Simulation summary

TaCl5 adsorbed on bare monoclinic HfO2(001), coverage 0.95 per nm², reacted: split into TaCl4 (on Hf and O) and Cl (on Hf), 1 Ta-Cl bond opened by r2SCAN+rVV10 (remark: not checked against measurements; the surface is metastable, as it has a lower form; other products may be lower) => reactive adsorption energy from the gas (negative if exothermic) -4.62 eV
layered hexagonal (held flat) GaN with Cr on 16.7% of the cation sites, stress-free, one quasi-random Ga40Cr8N48 cell by r2SCAN+rVV10 => effective coordination number of Ga 3.9, mean bond length of Ga 1.966 Å, effective coordination number of Cr 4.7, mean bond length of Cr 2.024 Å, effective coordination number of N 4.0, mean bond length of N 1.976 Å